Computed values

formula	space group	case	theory	remark	electron affinity [eV]
trigonal CdGa2HfO6	P-3m1	(11-20) facet, 5.1 Å film	GGA-PBEsol	-	3.82
MgCuZn2Se4	I-42m	(100) surface, 11.2 Å film	GGA-PBEsol	-	4.10
BaRhO6I	P312	(11-20) surface, 5.2 Å film	mBEEF	-	4.77
monoclinic Ga2AlB2As5	Cm	(010) facet, 7.4 Å film	r²SCAN+SOC	-	4.23
rhombohedral ordered GaSe0.5S0.5	R3m	ultrathin sheet, 2 layers	rev-vdW-DF2	doubtful	4.53
ZrPtSSe3	-	substitutional Sn impurity at the Zr site (SnZr) in a sheet, 1 in 6	HSE	doubtful	4.60
trigonal InGaSSe	P3m1	ultrathin sheet, 2 layers	HSE06+D3	doubtful	4.28
YbCoO3	Pnma	(001) surface, 10.0 Å film	GGA-PBEsol	4f levels left out	4.84
rhombohedral MgCd2Zn2Se5	R3m	(11-20) facet, 6.2 Å film	BLYP	-	3.55
orthorhombic InGaS2Se	Cmc2_1	ultrathin sheet, 3 layers	SCAN+rVV10	doubtful: the cell may not be fully relaxed	4.62
rhombohedral TlAsTe2	R3m	(11-20) facet, 10.4 Å film	DFT-LDA	-	3.96
rhombohedral In3GaAsSb3	R3m	(11-20) facet, 8.9 Å film	GGA-PBEsol	-	3.93
rhombohedral BSe (boron monoselenide)	R3m	ultrathin sheet, 1 layer	r²SCAN+D3(BJ)	-	2.87
trigonal In2Al2P3As	P3m1	(11-20) facet, 10.1 Å film	HSE	-	3.62
tetragonal Cs2NiH4	I4/mmm	(100) facet, 6.1 Å film	MS0	-	1.05
monoclinic TiSi3C4	Cm	(010) facet, 7.8 Å film	HSEsol	-	3.53
In2SnO5	Cmcm	(001) surface, 10.5 Å film	r²SCAN	-	5.25
orthorhombic ordered Si0.5Ge0.25Sn0.25	Ama2	(100) facet, 8.0 Å film, hydrogen-capped	rev-vdW-DF2	-	3.74
monoclinic MnNi2S6	C2/m	ultrathin sheet, 1 layer	HSE	-	5.20
monoclinic ordered InSe0.75S0.25	Pm	ultrathin sheet, 1 layer	HSE06+D3	doubtful	4.07
monoclinic Li2CaI4	C2/m	(010) facet, 11.4 Å film	HISS+SOC	-	2.13
WMoSSe3	P21/m	sheet, 1 layer	DFT-LDA	doubtful	4.10
orthorhombic BiF3 (bismuth trifluoride)	Cmcm	(100) facet, 9.5 Å film	GGA-PBEsol	-	2.52
Sc2S3	Fddd	(100) surface, 3.7 Å film	DFT-LDA	-	4.49
hexagonal CaZnOS (calcium zinc oxysulfide)	P6_3mc	(11-20) facet, 3.7 Å film	DFT-LDA	-	2.62
tetragonal YBiSe	P4/nmm	(100) facet, 8.4 Å film	TASK	-	3.47
NbOBr2 (niobium oxide dibromide)	-	substitutional Sb impurity at the Nb site (SbNb) in a sheet, 1 in 8	HSE	-	4.88
monoclinic SrHOBr	C2/m	(010) facet, 4.2 Å film	r²SCAN	-	1.44
monoclinic MgCd2Zn2S5	Cm	(010) facet, 3.9 Å film	GGA-PBEsol	-	3.57
monoclinic RhPoAt	C2/m	ultrathin sheet, 1 layer	rev-vdW-DF2	-	3.89
tetragonal B2NP	P-4m2	(100) facet, 7.2 Å film	HISS	-	4.32
tetragonal Pb2Sn2S3Se	P4mm	(110) facet, 14.7 Å film	DFT-LDA	-	3.89